Calculated properties

r²SCAN-D4//ωB97X-D3(BJ) gives the formation of the WCl4(AsH3)⁺/Cl⁻ ion pair in electron collisions with free WCl5(AsH3) molecules (remark: not checked against measurements) a minimum energy thermochemically required for the reaction at 0 K of 6.80 eV.

ωB97M-V//ωB97X-D3(BJ) predicts that the gas-phase electron–PbBr3 collision process yielding the PbBr2⁺ fragment ion, a neutral Br atom and 2 free electrons (remark: not checked against measurements) has a minimum energy thermochemically required for the reaction at 0 K of 10.10 eV.